Simulation summary

Zr in place of one Ta atom 2.2 Å below the Ta(110) surface by rev-vdW-DF2 => perpendicular height of zirconium measured from the outermost atoms of the clean surface -2.22 Å, Zr offset from the lattice site 0.02 Å, closest zirconium–tantalum contact distance 2.85 Å, Bader charge on Zr 0.85 e, maximum host-atom displacement 0.09 Å
Ti(0001) with one top-layer Ti atom replaced by Zr by rev-vdW-DF2 (remark: magnetic, but relaxed without spin) => perpendicular height of zirconium measured from the outermost atoms of the clean surface 0.56 Å, Zr offset from the lattice site 0.56 Å, closest zirconium–titanium contact distance 2.94 Å, Bader charge on Zr -0.04 e, maximum host-atom displacement 0.10 Å
Zr_Si defect 1.9 Å beneath the Co/Si-terminated (110) surface of CoSi2 by rev-vdW-DF2 => perpendicular height of zirconium measured from the outermost atoms of the clean surface -1.75 Å, Zr offset from the lattice site 0.12 Å, closest zirconium–cobalt contact distance 2.40 Å, closest zirconium–silicon contact distance 2.74 Å, Bader charge on Zr 1.38 e, maximum host-atom displacement 0.26 Å
Zr in place of one Si atom in the top plane of the Si-terminated TaSi2(10-12) surface by rev-vdW-DF2 => perpendicular height of zirconium measured from the outermost atoms of the clean surface 0.47 Å, Zr offset from the lattice site 0.74 Å, closest zirconium–silicon contact distance 2.65 Å, closest zirconium–tantalum contact distance 2.79 Å, Bader charge on Zr 0.84 e, maximum host-atom displacement 0.19 Å